Relaxed structures from a DFT study of Te on As's site at the As core of the Lomer edge dislocation in GaAs (F-43m)

They can include metastable forms and reference structures, such as a clean host or a free molecule. Learned potentials proposed many of the starting structures, and made any amorphous part.

The defect in the dipole's cell (As279Ga280Te, net moment 1 μB), relaxed in r2SCAN:
560
Lattice="19.9079 -20.1493 -2.0116 19.9108 20.1493 1.9971 0 0 16.0337" pbc="T T T"
As 18.067 -16.473 0.005
As 22.097 -16.526 0.007
Ga 24.437 -12.275 -0.008
Ga 20.449 -12.231 -0.001
Ga 16.546 -12.136 -0.007
Ga 12.632 -11.98 -0.005
As 26.513 -10.886 -0.011
As 22.461 -10.802 -0.008
As 10.616 -10.675 -0.004
As 14.638 -10.676 -0.007
As 18.533 -10.748 -0.006
Ga 8.634 -6.677 -0.003
Ga 12.599 -6.673 -0.005
Ga 16.5 -6.561 -0.006
Ga 20.371 -6.471 -0.008
Ga 24.382 -6.465 -0.009
Ga 28.468 -6.391 -0.011
Ga 32.554 -6.4 -0.012
As 10.615 -5.362 -0.004
As 6.728 -5.225 -0.003
As 14.505 -5.224 -0.005
As 18.357 -5.035 -0.007
As 22.321 -5.025 -0.009
As 26.36 -4.977 -0.009
As 34.669 -4.995 -0.014
As 30.513 -4.873 -0.011
Ga 9.407 -1.241 -0.004
Ga 11.84 -1.241 -0.004
Ga 37.048 -0.872 -0.015
Ga 1.687 -0.833 0
Ga 5.583 -0.828 -0.002
Ga 15.682 -0.823 -0.006
Ga 19.694 -0.741 -0.007
Ga 23.73 -0.697 -0.008
Ga 27.803 -0.625 -0.01
Ga 33.189 -0.642 -0.012
Ga 19.997 -17.867 0.171
As 19.566 -19.408 2.031
Ga 18.295 -15.061 2.014
Ga 22.278 -15.109 2.021
As 20.339 -13.655 2.001
As 24.362 -13.724 2
As 16.469 -13.505 2.003
Ga 18.532 -9.354 1.998
Ga 22.46 -9.356 1.998
Ga 26.501 -9.397 1.994
Ga 10.617 -9.332 2
Ga 14.627 -9.33 1.998
As 8.607 -8.018 2.001
As 12.624 -8.015 1.999
As 16.578 -7.93 1.998
As 20.473 -7.895 1.997
As 24.469 -7.925 1.995
As 28.506 -7.886 1.994
Ga 10.617 -4.03 2
Ga 6.849 -3.866 2.002
Ga 14.39 -3.863 1.999
Ga 18.163 -3.623 1.997
Ga 22.133 -3.593 1.996
Ga 34.772 -3.559 2.006
Ga 26.222 -3.52 1.995
Ga 30.503 -3.379 1.995
As 8.793 -2.511 2
As 12.442 -2.515 2.001
As 5.125 -2.213 2.003
As 16.113 -2.214 1.998
As 36.948 -2.176 2.039
As 20.05 -2.146 1.997
As 24.06 -2.117 1.996
As 28.216 -2.02 1.994
As 32.802 -2.03 1.998
Ga 8.199 1.91 2.004
Ga 13.056 1.906 1.999
Ga 4.081 2.099 2.022
Ga 17.181 2.098 1.997
Ga 21.193 2.147 1.997
Ga 25.12 2.21 1.996
Ga 35.933 2.203 2.005
Ga 28.789 2.68 1.997
Ga 32.259 2.672 1.993
As 10.62 3.104 2.001
As 6.254 3.47 2.004
As 14.994 3.466 1.999
As 19.098 3.584 1.998
As 23.063 3.646 1.996
As 26.767 3.934 1.996
As 34.286 3.928 1.99
As 30.528 4.273 1.993
Ga 8.601 7.716 2.001
Ga 12.631 7.712 2
Ga 16.708 7.86 1.999
Ga 20.699 7.902 1.997
Ga 24.597 8.007 1.996
Ga 28.512 8.168 1.994
As 10.615 9.235 2
As 14.629 9.256 2
As 18.684 9.337 1.998
As 22.609 9.395 1.996
As 26.504 9.469 1.995
Ga 24.646 13.583 1.995
Ga 16.745 13.67 1.999
Ga 20.774 13.667 1.997
As 18.815 15.11 1.998
As 22.786 15.111 1.996
Ga 19.959 -17.986 4.023
As 22.056 -16.557 4.004
As 18.084 -16.494 4.004
Ga 24.439 -12.272 4.004
Ga 20.448 -12.232 4.005
Ga 16.543 -12.13 4.007
Ga 12.631 -11.979 4.003
As 26.515 -10.884 3.999
As 22.46 -10.802 4.001
As 10.616 -10.675 4.004
As 14.634 -10.673 4.004
As 18.533 -10.747 4.003
Ga 8.635 -6.677 4.005
Ga 12.599 -6.673 4.003
Ga 16.5 -6.561 4.003
Ga 20.371 -6.47 4
Ga 24.383 -6.464 3.999
Ga 28.469 -6.39 3.998
Ga 32.556 -6.401 4.002
As 10.615 -5.362 4.004
As 6.729 -5.225 4.006
As 14.505 -5.224 4.003
As 18.357 -5.035 4.001
As 22.321 -5.024 4
As 26.361 -4.977 4
As 34.67 -4.999 4.009
As 30.515 -4.874 4
Ga 9.404 -1.239 4.005
Ga 11.838 -1.24 4.005
Ga 5.568 -0.825 4.01
Ga 15.682 -0.822 4.003
Ga 1.564 -0.735 4.018
Ga 19.694 -0.741 4.001
Ga 23.731 -0.697 4.001
Ga 37.298 -0.692 4.006
Ga 27.805 -0.624 3.999
Ga 33.226 -0.633 3.999
As 7.757 0.53 4.007
As 13.484 0.527 4.004
As 3.693 0.697 4.017
As 17.556 0.696 4.001
As 21.588 0.746 4.001
As 25.618 0.827 4
As 35.424 0.831 4.004
As 29.279 1.339 3.999
As 31.767 1.337 3.997
Ga 10.619 4.63 4.006
Ga 6.411 4.913 4.01
Ga 14.832 4.907 4.003
Ga 18.885 5.006 4.002
Ga 22.845 5.058 4.001
Ga 26.678 5.305 4
Ga 34.373 5.303 3.997
Ga 30.527 5.573 3.998
As 8.586 6.212 4.006
As 12.652 6.208 4.004
As 16.796 6.408 4.003
As 20.809 6.481 4.001
As 24.664 6.631 4
As 28.517 6.835 3.998
As 32.536 6.835 3.996
Ga 10.61 10.739 4.005
Ga 14.634 10.744 4.005
Ga 18.682 10.78 4.002
Ga 22.611 10.787 4.001
Ga 26.516 10.814 3.999
As 16.67 12.215 4.004
As 20.669 12.247 4.002
As 24.564 12.215 3.999
As 12.625 12.258 4.006
Ga 19.006 16.536 3.997
Ga 22.992 16.512 4.009
As 21.1 17.995 4.016
As 19.558 -19.404 6.004
Ga 18.302 -15.077 6.006
Ga 22.266 -15.127 6.003
As 20.338 -13.658 6.005
As 24.353 -13.732 6.003
As 16.476 -13.514 6.006
Ga 18.532 -9.352 6.006
Ga 22.46 -9.355 6.004
Ga 26.503 -9.394 6.002
Ga 10.617 -9.333 6.009
Ga 14.625 -9.326 6.007
As 8.607 -8.018 6.01
As 12.622 -8.013 6.008
As 16.578 -7.929 6.007
As 20.473 -7.894 6.005
As 24.469 -7.924 6.004
As 28.508 -7.885 6.002
Ga 10.617 -4.03 6.009
Ga 6.849 -3.865 6.011
Ga 14.39 -3.863 6.008
Ga 18.164 -3.623 6.006
Ga 22.133 -3.593 6.004
Ga 26.224 -3.519 6.004
Ga 34.811 -3.523 6.001
Ga 30.513 -3.373 6.002
As 8.793 -2.512 6.009
As 12.442 -2.514 6.009
As 5.125 -2.214 6.012
As 16.113 -2.214 6.007
As 20.051 -2.146 6.005
As 24.061 -2.117 6.005
As 36.988 -2.122 6.002
As 28.219 -2.019 6.003
As 32.819 -2.023 6.004
Ga 8.194 1.911 6.012
Ga 13.055 1.907 6.008
Ga 4.067 2.108 6.02
Ga 17.181 2.098 6.005
Ga 21.194 2.146 6.006
Ga 25.121 2.21 6.004
Ga 35.939 2.217 6.006
Ga 28.791 2.677 6.004
Ga 32.26 2.675 6.001
As 10.619 3.104 6.009
As 6.249 3.469 6.012
As 14.994 3.466 6.007
As 19.099 3.583 6.007
As 23.064 3.645 6.005
As 26.769 3.932 6.004
As 34.283 3.931 6.001
As 30.527 4.273 6.001
Ga 8.601 7.717 6.01
Ga 12.632 7.712 6.009
Ga 16.709 7.86 6.008
Ga 20.699 7.902 6.005
Ga 24.596 8.007 6.005
Ga 28.512 8.168 6.002
As 10.616 9.236 6.01
As 14.63 9.256 6.009
As 18.685 9.337 6.007
As 22.609 9.396 6.005
As 26.504 9.469 6.003
Ga 24.648 13.58 6.005
Ga 16.753 13.675 6.008
Ga 20.772 13.669 6.007
As 18.821 15.119 6.009
As 22.788 15.106 6.011
Ga 19.959 -17.986 7.986
As 22.056 -16.557 8.002
As 18.084 -16.494 8.008
Ga 24.439 -12.272 8.001
Ga 20.448 -12.232 8.006
Ga 16.543 -12.13 8.005
Ga 12.631 -11.979 8.012
As 26.515 -10.885 8.004
As 22.46 -10.802 8.007
As 10.616 -10.675 8.013
As 14.635 -10.673 8.01
As 18.533 -10.747 8.009
Ga 8.635 -6.677 8.014
Ga 12.599 -6.673 8.013
Ga 16.5 -6.561 8.011
Ga 20.372 -6.47 8.009
Ga 24.384 -6.464 8.007
Ga 28.472 -6.389 8.006
Ga 32.565 -6.39 8.005
As 10.615 -5.362 8.014
As 6.729 -5.226 8.014
As 14.505 -5.223 8.012
As 18.357 -5.035 8.01
As 22.322 -5.024 8.009
As 26.362 -4.976 8.008
As 34.684 -4.982 8.003
As 30.518 -4.871 8.006
Ga 9.403 -1.239 8.013
Ga 11.837 -1.239 8.013
Ga 5.562 -0.82 8.015
Ga 15.682 -0.822 8.011
Ga 1.548 -0.737 8.017
Ga 19.694 -0.741 8.01
Ga 23.731 -0.697 8.009
Ga 37.316 -0.694 8.002
Ga 27.806 -0.624 8.007
Ga 33.239 -0.626 8.005
As 7.755 0.53 8.014
As 13.484 0.527 8.012
As 3.685 0.697 8.017
As 17.556 0.696 8.01
As 21.588 0.746 8.01
As 25.618 0.827 8.008
As 35.435 0.831 8.004
As 29.28 1.338 8.008
As 31.769 1.337 8.004
Ga 10.619 4.63 8.013
Ga 6.409 4.915 8.015
Ga 14.832 4.907 8.011
Ga 18.885 5.006 8.011
Ga 22.846 5.058 8.009
Ga 26.679 5.304 8.008
Ga 34.373 5.306 8.004
Ga 30.527 5.573 8.006
As 8.585 6.211 8.013
As 12.652 6.208 8.013
As 16.796 6.408 8.012
As 20.81 6.481 8.009
As 24.665 6.631 8.008
As 28.517 6.835 8.006
As 32.535 6.836 8.005
Ga 10.611 10.739 8.015
Ga 14.637 10.746 8.013
Ga 18.683 10.781 8.011
Ga 22.611 10.788 8.009
Ga 26.517 10.813 8.008
As 16.673 12.217 8.013
As 20.669 12.248 8.011
As 24.565 12.214 8.009
As 12.627 12.257 8.017
Ga 22.986 16.525 8.011
Ga 19.011 16.554 8.011
As 21.097 18.003 8.011
As 19.566 -19.409 9.977
Ga 18.294 -15.061 9.998
Ga 22.278 -15.109 9.986
As 20.339 -13.655 10.01
As 24.362 -13.724 10.005
As 16.469 -13.505 10.01
Ga 18.532 -9.354 10.013
Ga 22.461 -9.356 10.011
Ga 26.501 -9.397 10.009
Ga 10.617 -9.333 10.017
Ga 14.627 -9.33 10.016
As 8.607 -8.018 10.018
As 12.624 -8.015 10.017
As 16.578 -7.93 10.015
As 20.473 -7.895 10.013
As 24.469 -7.925 10.012
As 28.506 -7.887 10.009
Ga 10.617 -4.03 10.017
Ga 6.849 -3.865 10.017
Ga 14.39 -3.863 10.016
Ga 18.164 -3.622 10.014
Ga 22.133 -3.593 10.012
Ga 26.224 -3.519 10.012
Ga 34.81 -3.523 10.006
Ga 30.513 -3.373 10.009
As 8.793 -2.511 10.017
As 12.442 -2.514 10.017
As 5.125 -2.214 10.018
As 16.113 -2.213 10.015
As 20.051 -2.146 10.014
As 24.061 -2.117 10.013
As 36.988 -2.122 10.002
As 28.219 -2.019 10.011
As 32.819 -2.023 10.006
Ga 8.193 1.911 10.017
Ga 13.055 1.907 10.016
Ga 4.067 2.108 10.013
Ga 17.182 2.098 10.014
Ga 21.194 2.146 10.014
Ga 25.121 2.21 10.012
Ga 35.939 2.217 10.002
Ga 28.791 2.677 10.011
Ga 32.26 2.675 10.007
As 10.619 3.104 10.017
As 6.249 3.469 10.017
As 14.994 3.466 10.016
As 19.099 3.583 10.015
As 23.064 3.645 10.013
As 26.769 3.932 10.012
As 34.283 3.931 10.007
As 30.527 4.273 10.01
Ga 8.601 7.716 10.017
Ga 12.633 7.712 10.017
Ga 16.71 7.86 10.016
Ga 20.699 7.901 10.014
Ga 24.596 8.007 10.012
Ga 28.513 8.168 10.011
As 10.616 9.234 10.017
As 14.631 9.256 10.017
As 18.685 9.336 10.015
As 22.609 9.395 10.013
As 26.505 9.468 10.012
Ga 24.646 13.584 10.012
Ga 16.756 13.679 10.016
Ga 20.772 13.674 10.014
As 18.821 15.122 10.015
As 22.787 15.111 10.013
Ga 19.997 -17.867 11.836
As 18.067 -16.473 12.007
As 22.097 -16.526 11.999
Ga 24.437 -12.275 12.013
Ga 20.449 -12.231 12.012
Ga 16.547 -12.136 12.019
Ga 12.632 -11.98 12.021
As 26.513 -10.887 12.014
As 22.461 -10.802 12.016
As 10.616 -10.675 12.022
As 14.637 -10.676 12.02
As 18.533 -10.748 12.018
Ga 8.635 -6.677 12.022
Ga 12.599 -6.673 12.02
Ga 16.5 -6.561 12.019
Ga 20.371 -6.471 12.017
Ga 24.383 -6.465 12.016
Ga 28.469 -6.391 12.013
Ga 32.555 -6.401 12.008
As 10.615 -5.362 12.021
As 6.729 -5.225 12.022
As 14.505 -5.224 12.02
As 18.357 -5.035 12.018
As 22.321 -5.025 12.017
As 26.36 -4.977 12.016
As 34.67 -4.999 11.997
As 30.514 -4.874 12.011
Ga 9.404 -1.239 12.021
Ga 11.838 -1.24 12.021
Ga 5.568 -0.825 12.021
Ga 15.682 -0.822 12.019
Ga 1.564 -0.735 12.015
Ga 19.694 -0.74 12.018
Ga 23.731 -0.697 12.018
Ga 37.298 -0.692 11.997
Ga 27.805 -0.624 12.014
Ga 33.226 -0.633 12.011
As 7.757 0.53 12.021
As 13.484 0.527 12.02
As 3.693 0.697 12.016
As 17.556 0.696 12.018
As 21.588 0.746 12.018
As 25.617 0.827 12.016
As 35.424 0.831 12.004
As 29.279 1.339 12.016
As 31.767 1.337 12.011
Ga 10.619 4.63 12.02
Ga 6.411 4.913 12.019
Ga 14.832 4.907 12.02
Ga 18.885 5.006 12.019
Ga 22.845 5.058 12.017
Ga 26.678 5.305 12.015
Ga 34.373 5.303 12.011
Ga 30.527 5.573 12.014
As 8.586 6.211 12.021
As 12.652 6.208 12.021
As 16.796 6.408 12.02
As 20.809 6.481 12.018
As 24.664 6.631 12.016
As 28.517 6.834 12.015
As 32.536 6.835 12.014
Ga 10.611 10.739 12.019
Ga 14.637 10.745 12.02
Ga 18.683 10.781 12.018
Ga 22.611 10.788 12.017
Ga 26.517 10.813 12.015
As 16.673 12.217 12.018
As 20.669 12.248 12.017
As 24.565 12.214 12.015
As 12.626 12.257 12.017
Ga 22.986 16.525 12.015
Ga 19.011 16.554 12.019
As 21.097 18.003 12.017
Te 19.499 -19.396 14.021
Ga 18.312 -15.071 14.023
Ga 22.266 -15.11 14.02
As 24.357 -13.73 14.019
As 20.339 -13.649 14.022
As 16.478 -13.517 14.023
Ga 18.533 -9.354 14.022
Ga 22.46 -9.357 14.021
Ga 26.501 -9.397 14.018
Ga 10.617 -9.332 14.025
Ga 14.627 -9.329 14.024
As 8.607 -8.018 14.026
As 12.624 -8.015 14.025
As 16.579 -7.931 14.024
As 20.473 -7.895 14.022
As 24.469 -7.926 14.02
As 28.506 -7.887 14.018
Ga 10.617 -4.03 14.025
Ga 6.849 -3.866 14.026
Ga 14.39 -3.863 14.024
Ga 18.164 -3.623 14.022
Ga 22.133 -3.593 14.021
Ga 34.771 -3.559 14.001
Ga 26.222 -3.52 14.02
Ga 30.503 -3.379 14.015
As 8.793 -2.511 14.025
As 12.442 -2.515 14.025
As 5.125 -2.213 14.027
As 16.113 -2.214 14.023
As 36.948 -2.176 13.965
As 20.05 -2.146 14.022
As 24.059 -2.117 14.022
As 28.216 -2.02 14.019
As 32.802 -2.03 14.012
Ga 8.199 1.91 14.024
Ga 13.056 1.906 14.024
Ga 4.082 2.099 14.011
Ga 17.181 2.098 14.022
Ga 21.193 2.147 14.022
Ga 25.12 2.21 14.021
Ga 35.933 2.203 14.002
Ga 28.789 2.68 14.018
Ga 32.259 2.672 14.015
As 10.62 3.104 14.025
As 6.254 3.47 14.026
As 14.994 3.466 14.024
As 19.099 3.584 14.023
As 23.063 3.646 14.021
As 26.767 3.934 14.019
As 34.285 3.928 14.017
As 30.528 4.272 14.018
Ga 8.601 7.716 14.025
Ga 12.632 7.712 14.025
Ga 16.709 7.86 14.024
Ga 20.699 7.902 14.022
Ga 24.597 8.007 14.021
Ga 28.512 8.168 14.02
As 10.615 9.235 14.025
As 14.63 9.256 14.024
As 18.685 9.337 14.022
As 22.609 9.395 14.021
As 26.504 9.469 14.02
Ga 24.648 13.581 14.019
Ga 16.753 13.675 14.023
Ga 20.772 13.669 14.021
As 18.821 15.119 14.02
As 22.788 15.106 14.015
As 7.764 0.532 16.031
As 13.485 0.527 16.028
As 3.714 0.707 16.033
As 17.556 0.696 16.026
As 21.587 0.746 16.027
As 25.616 0.827 16.025
As 35.375 0.845 16.02
As 29.269 1.343 16.024
As 31.752 1.338 16.021
Ga 10.618 4.63 16.03
Ga 6.41 4.912 16.031
Ga 14.831 4.907 16.028
Ga 18.885 5.006 16.028
Ga 22.846 5.058 16.026
Ga 26.679 5.304 16.024
Ga 34.375 5.303 16.021
Ga 30.528 5.572 16.023
As 8.585 6.211 16.03
As 12.651 6.208 16.029
As 16.795 6.408 16.028
As 20.809 6.481 16.026
As 24.665 6.631 16.025
As 28.518 6.834 16.023
As 32.538 6.834 16.022
Ga 10.61 10.738 16.029
Ga 14.634 10.744 16.029
Ga 18.682 10.78 16.027
Ga 22.611 10.787 16.025
Ga 26.516 10.814 16.025
As 16.67 12.215 16.027
As 20.669 12.247 16.026
As 24.564 12.215 16.024
As 12.625 12.257 16.027
Ga 19.006 16.536 16.033
Ga 22.992 16.512 16.018
As 21.099 17.995 16.011
